Q: What does r2SCAN give for a (10-10)-oriented rhombohedral V3Mo3Si2 surface (#155)?
A: The surface energy σ is 3.0 J m-2.

Task: estimate the anisotropic Eliashberg theory in r²SCAN result for orthorhombic DyIrGe (#62).
Answer: r2SCAN superconducting critical temperature from the anisotropic Eliashberg equations 0.2 K

Task: estimate the Boltzmann equation in r²SCAN result for LiSmTe2 (R-3m).
Answer: average frequency-normalised phonon linewidth at room temperature (Boltzmann transport, r2SCAN) 26.00 %

Q: What does r2SCAN give for V5P3 (P63/mcm)?
A: The calculated density is 5.81 g cm⁻³, the decomposition energy ΔEd (compound minus competing phases) is 63 meV per atom, the atomization energy per atom is 5.04 eV/atom and the DOS at the Fermi level is 0.78 per eV per atom.

Task: estimate the r²SCAN+rVV10 result for the (101) surface of In2Sn (C2/m).
Answer: surface energy σ 0.5 J m-2

Task: estimate the r²SCAN with independent particles and HSEsol's gap result for monoclinic ordered CuGaTe1.5S0.5 (#5) (gap: own, wavelength: 589, thickness: 500).
Answer: difference in optical absorption threshold between polarizations 0.14 eV, absorption coefficient at 589 nm 5.18 per μm, theoretical maximum solar cell efficiency for a film 500 nm thick 28.0 % and high-frequency dielectric constant ε∞ in the independent-particle approximation 9.30

Task: estimate the HSE06 result for tetragonal CuIn3P2Te2 (#115).
Answer: E_f -0.4 eV/atom

Task: estimate the r2SCAN result for Sc3Mg4Al (Immm).
Answer: V/N 22 Å³ per atom